Computed values

Within HSE06 ΔSCF on r2SCAN+rVV10 geometries, a surface Al atom (bonded to 6 O; 1.7 Å below the adsorbate-free surface's top heavy atom) beside reacted HCl (split into Cl (on Al) and H (on O)) on hydroxylated α-Al2O3(1-102) substrate with 4.1 × 10¹⁴ terminal and 4.1 × 10¹⁴ bridging OH groups per cm² (areal coverage of 0.82 per square nanometer) (remark: its lab check passed, but had no case like this; other products may be lower) is found to have a ΔEB(Al 2p3/2) relative to the substrate line of 0.27 eV.